Calculated properties

In_P near the pseudomorphic In<sub>0.5</sub>Ga<sub>0.5</sub>As/InP(001) heterointerface, 5.2 Å into the InP from interface 1, site bonded to 4 In by HSE06 (remark: one site in one model) => net spin moment (charge state 0) 2 μB, length of the In atom's shortest bond, to In (charge state 0) 2.686 Å, intrinsic atomic orbital (IAO) charge of the In atom (charge state 0) -0.18 e, largest Hirshfeld spin of one atom, on In (charge state 0) 0.53 μB
4H-silicon carbide, carbon on the silicon site adjacent to a gallium substitutional on silicon, 4H polytype, charge 0, spin 1/2, on the hexagonal site of Si and the quasi-cubic site of Si, about Cs symmetry, nucleus: Si with 4 C at 1.87 to 1.93 Å, 1.93 Å from the atom with the most spin, mean of 2 alike by PBEsol on HSE06 geometries (remark: the isotropic part lacks core polarization) => isotropic ²⁹Si hyperfine coupling a 13.4 MHz, axial ²⁹Si hyperfine coupling b (A∥ = a + 2b) -0.91 MHz
gaseous ReO2H, name: hydridodioxorhenium by binary-encounter-Bethe (BEB) theory on G0W0 levels//ωB97X-D3(BJ) (remark: not checked against measurements; a ground state's spin is unsure) => electron-impact ionization rate coefficient (Maxwellian electrons, kT = 2 eV) 1.3e-16 m³/s, electron-impact ionization rate coefficient (Maxwellian electrons, kT = 3 eV) 1.2e-15 m³/s, electron-impact ionization rate coefficient (Maxwellian electrons, kT = 5 eV) 9.3e-15 m³/s, electron-impact ionization rate coefficient (Maxwellian electrons, kT = 10 eV) 5.2e-14 m³/s
clean W(110) surface, surface W atom (bonded to H and 10 W, and to C and Ga of the adsorbate; 0.1 Å above the adsorbate-free surface's top heavy atom; one of 2 alike) beside intact adsorbed GaMe3, surface coverage 0.88 nm⁻² by r2SCAN+rVV10 (remark: at best metastable, as a reacted form is lower) => bond length W-H 2.23 Å, shortest bond length W-W 2.74 Å, longest bond length W-W 3.27 Å, bond length W-C (to the adsorbate) 2.53 Å, bond length W-Ga (to the adsorbate) 2.72 Å
monoclinic zirconium oxide, aluminum substitutional on zirconium adjacent to a silicon substitutional on zirconium, charge -1, C1 symmetry, local vibrational mode: the 2nd highest of 3 by r2SCAN (remark: its lab check passed, but had no case like this) => harmonic wavenumber 875 cm-1, harmonic wavenumber (72-site cell, one k-point) 886 cm-1, harmonic wavenumber (³⁰Si in place of ²⁸Si at the defect's Si) 865 cm-1
O vacancy near the interface of Hf<sub>0.5</sub>Zr<sub>0.5</sub>O<sub>2</sub>/SiO<sub>2</sub> on Si(001), 4.6 Å into the amorphous Hf0.5Zr0.5O2 from interface 2, the first interface of SiO2 with Hf0.5Zr0.5O2, at a site bonded to 2 Hf + 1 Zr by HISS (remark: one site in one model; a nearby site is lower; a lower state of another sort isn't counted; not converged with the cell's size; a lower structure may be missing; the same calculation in HSE06 missed its lab check) => effective correlation energy U (charge +1) 0.09 eV
interstitial N at the coincidence interface of NiAl(110) with N-terminated wurtzite AlN(000-1), most energetically favourable site, 1 impurity atom per 0.93 nm², cell matching 8:11, misorientation 12.4°, strain on AlN 3.7%/-2.7% by r2SCAN (remark: an idealized interface, with no sites tried inside the AlN) => shortest N-Al distance from the solute 1.91 Å, shortest N-Ni distance from the solute 2.26 Å, Bader charge of the N solute -2.50 e, Voronoi volume of the N solute 9.3 Å³
BN [F-43m], Si on B's site next to Si on B's site, in its lowest form at each charge by HSE06 (remark: not checked against measurements) => transition level above the valence band top at a hydrostatic volume change of -1.5% (+1/0) 4.407 eV, transition level above the valence band top at a hydrostatic volume change of +1.5% (+1/0) 4.358 eV, transition level above the valence band top at -2% biaxial strain in the (001) plane in the most favourable orientation (+1/0) 4.298 eV, transition level above the valence band top at +2% biaxial strain in the (001) plane in the most favourable orientation (+1/0) 4.134 eV, transition level above the valence band top at -1% strain under uniaxial stress along [110] in the most favourable orientation (+1/0) 4.325 eV, transition level above the valence band top at +1% strain under uniaxial stress along [110] in the most favourable orientation (+1/0) 4.319 eV
hafnium diboride [P6/mmm], Si in solid solution, element-rich limits at μ<sub>i</sub> = μ<sub>i</sub>(pure element) or where a vacancy formation energy reaches zero, other compounds neglected by RPBE on r2SCAN geometries (remark: the same calculation in r2SCAN missed its lab check; may not be converged with the cell's size; this route is in doubt) => equilibrium activation energy of diffusion by Hf vacancies, from its most stable site (Hf-rich) 12.60 eV, equilibrium activation energy of diffusion by Hf vacancies, from its most stable site (B-rich) 5.26 eV
reaction Ir(C2H4)2(Cp)* + H* → Ir(C2H4)2* + CpH* on Ir(211) by harmonic transition-state theory on RPBE//rev-vdW-DF2 (remark: a lower path, on which other bonds change too, may exist; the path's real top is probably higher; only an estimate, as no saddle converged) => log10 of the backward rate constant in s⁻¹ (300 °C, per site at unit coverages) -7.6
SiGe (F-43m) with Mg on 6.25% of the Si sites (1.5×10²¹ cm⁻³), ordered alloy, periodic array of neutral dopants, at the undoped r2SCAN lattice, no spin-orbit coupling by TASK on r2SCAN geometries (remark: the same calculation in HSE06 missed its lab check) => theoretical change in the band gap (undoped host with as many holes in jellium) 0.070 eV, optical effective mass (undoped host with as many holes in jellium) 0.367 m_e, unscreened plasma energy (undoped host with as many holes in jellium) 3.32 eV
molybdenum disilicide [I4/mmm] by r2SCAN => energy of formation -0.5 eV per atom [measured: formation enthalpy -132 kJ/mol, or -0.456 eV/atom]
Si3N4 on Si(001), Si atom (bonded to 1 N at 1.78 Å and 3 Si at 2.36 to 2.55 Å; 2.5 Å from the defect's centre; 1.5 Å into the Si from the interface) at a Si vacancy (charge -1; spin moment 1 μB; 3.8 Å into the Si from the interface) in a stack by PBEsol ΔSCF on HSE06 geometries (remark: atoms' shifts narrowly missed their lab check; one small model of the interface; the mean of any spin-split line; atoms move off their sites; the frozen core made Si's shifts 12% too large in test molecules) => core-level Si 2p binding-energy shift (relative to the same atom without the defect) 0.48 eV
an extra F atom in amorphous Ru70Ta30, in one cell, at the most stable site, with nearby atoms Ta 2.22, Ta 2.28, Ta 2.29, Ta 2.29, Ru 2.41 Å away by r2SCAN (remark: a most stable site has a host atom moved to another place, and a lower one may have been missed; a learned potential made the glass) => Bader charge of F -0.83 e, rough partial volume of F 6.8 Å³, largest displacement of a host atom (one of Ru) 1.78 Å
Cl_i in amorphous InGaZnO<sub>4</sub> generated with a cooling rate of 270 K/ps, averaged over sites by HSE06 + transition-state theory with r2SCAN prefactors (remark: a learned potential made the glass; not checked against measurements; a lower hop is often missed; one hop doesn't show how mobile it is) => log10 of the lowest-barrier hop's rate per second (charge -1, Cl moves to another place, at 100 °C) -0.4, log10 of the lowest-barrier hop's rate per second (charge -1, Cl moves to another place, at 250 °C) 3.3, log10 of the lowest-barrier hop's rate per second (charge -1, Cl moves to another place, at 400 °C) 5.3
gaseous WOCl4(OMe2), name: tetrachloro(dimethyl ether)oxotungsten by G0W0@ωB97X-D3(BJ)//ωB97X-D3(BJ) (remark: not checked against measurements) => binding energy of occupied level 13 (counted from the highest, with levels of like energy grouped) 14.8 eV, binding energy of occupied level 14 (counted from the highest, with levels of like energy grouped) 15.1 eV, binding energy of occupied level 15 (counted from the highest, with levels of like energy grouped) 15.1 eV, binding energy of occupied level 16 (counted from the highest, with levels of like energy grouped) 17.3 eV, binding energy of occupied level 17 (counted from the highest, with levels of like energy grouped) 17.4 eV, binding energy of occupied level 18 (counted from the highest, with levels of like energy grouped) 17.8 eV